- Fe2Co6PdPtNi6 (space group I-42m): EAM (force field) incompressibility 175 GPa
- (010) Hf4CN3 surface (space group C2/m), thickness t = 4.8 Å: DFT (r2SCAN) surface formation energy 3.4 J/m²
- (010) ZrPtSi2 surface (space group Pmc21), thickness t = 6.9 Å: DFT (r2SCAN) electronic DOS in a window of about ±0.2 eV centered on the Fermi energy 0.641 states/eV per atom
- (11-20) GeSi2 surface (space group P3m1), H-terminated 3.9 Å slab: HSE03 calculated energy band gap 2.7 eV
- InSbSe3 (space group C2/m), 2D slab, 1L nanosheet: vdW-DF-C09 cleavage energy Ecl 0.4 J/m²
- RhCo (space group P-6m2): DFT (PBE) electronic DOS in a window of about ±0.4 eV centered on the Fermi energy 1.164 states/eV per atom, spin polarization near EF -21.01 %, largest local spin magnetic moment μ_spin 1.988 Bohr magnetons
- (0001) Ta2MoCo9 surface (space group R-3m), thickness t = 6.1 Å: DFT (PBEsol) electronic DOS in a window of about ±0.2 eV centered on the Fermi energy 1.559 states/eV per atom
- (11-20) Ag3Al4 surface (space group R3m), thickness t = 5.8 Å: DFT (PBEsol) calculated energy band gap 0.0 eV
- GaAlO3 (space group R-3), (0001) surface, 4.4 Å film: HSE06@PBE ionisation energy 7.2 eV
- (11-20) InAl4Sb5 surface (space group R3m), thickness t = 8.9 Å: DFT (r2SCAN) EA 4.0 eV
- (11-20) ZnSiP2 surface (space group P3m1), thickness t = 3.8 Å: DFT (PBE) average nearest-neighbor distance 2.200 angstrom, slab thickness d between the centres of the outermost atoms 2.684 angstrom, minimum nearest-neighbour distance 2.154 angstrom
- InGaS2 (space group R3m), 2D slab, 1L nanosheet: HSE06@PBE (remark: doubtful) EA 4.2 eV